First-principles data

[DFT (r2SCAN)] NiGaO₃, slab model of the (001) surface, about 9 Å thick ({0001} on the underlying hexagonal axes), with In for the outermost Ga: E_vac − E_CBM = 3.97 eV
[optB86b-vdW] FrSnTe₃ [P1̄], (001)-oriented surface, 7.1 Å film: E_vac − E_CBM = 3.35 eV
[DFT (LDA)] RbAgH2Br4 [I222], (100) surface, 9.2 Å film: E_vac − E_CBM = 3.69 eV
[HSEsol] K₃Na₃Bi₂ [P3m1], (112̄0)-oriented surface, 5.6 Å film: E_vac − E_CBM = 2.14 eV
[HSE06+D3] AlCl3 [R-3], sheet, 4 layers: E_vac − E_CBM = 1.90 eV
[r²SCAN+D3(BJ)-ATM] Ca₂ZrO₄ [Pbam], (010)-oriented surface, 4.9 Å film: E_vac − E_CBM = 1.26 eV
[DFT (LDA)] Hf₂S₃Se [Pm], two-dimensional crystal, 1 layer: E_vac − E_CBM = 5.33 eV
[DFT (PBEsol)] CsAc2F7 [Cmmm], (100) surface, 15.5 Å film: E_vac − E_CBM = 1.72 eV
[mBEEF] BaPdSbO₆ [P312], (112̄0)-oriented surface, 10.5 Å film: E_vac − E_CBM = 7.10 eV
[DFT (r2SCAN)] SrGe2 [R-3m], (11-20) surface, 8.2 Å film: E_vac − E_CBM = 3.19 eV
[DFT (LDA)] Li₂CaI₄ [C2/m], (110)-oriented surface, 13.0 Å film: E_vac − E_CBM = 2.96 eV
[DFT (PBEsol)] PbZnTe₂, two-dimensional crystal (remark: doubtful): E_vac − E_CBM = 4.23 eV
[TPSS] NaLiTe [Pnma], (100)-oriented surface, 11.4 Å film: E_vac − E_CBM = 3.47 eV
[r²SCAN+D3(BJ)-ATM] CuGa2AsSe2 [Cmc21], (110) surface, 11.9 Å film: E_vac − E_CBM = 3.88 eV
[vdW-DF3-opt2] zircon scandium vanadate, (110)-oriented surface, 9.6 Å film: E_vac − E_CBM = 5.34 eV
[rMS-RPBEl] nickel perrhenate [P3̄m1], two-dimensional crystal, 2 layers: E_vac − E_CBM = 5.23 eV
[DFT (r2SCAN)] vanadium nitride [I4₁md], (110)-oriented surface, 4.7 Å film: E_vac − E_CBM = 3.08 eV
[hybrid DFT (HSE06)] KScSe₂ [R3̄m], (112̄0)-oriented surface, 3.9 Å film: E_vac − E_CBM = 2.35 eV
[DFT (PBEsol)] SrCaTi₂O₆ [I4̄2m], (100)-oriented surface, 5.4 Å film: E_vac − E_CBM = 2.39 eV
[N12-SX] low cristobalite (silica), (001)-oriented surface, 12.3 Å film: E_vac − E_CBM = 3.54 eV [experiment: SiO2 (amorphous): electron affinity 0.9 eV (300 K, approximate)]
[HSE03] Rb4IrO4 [C2/m], (010) surface, 12.9 Å film: E_vac − E_CBM = 2.32 eV
[DFT (LDA)] Hf₂Zr₂S₇Se [Cm], two-dimensional crystal, 1 layer: E_vac − E_CBM = 5.53 eV
[vdW-DF] LaTaN₂O [Pbcm], (010)-oriented surface, 8.4 Å film: E_vac − E_CBM = 3.16 eV
[HSE12s] NaLaTiO4 [P4/nmm], (100) surface, 9.4 Å film: E_vac − E_CBM = 1.28 eV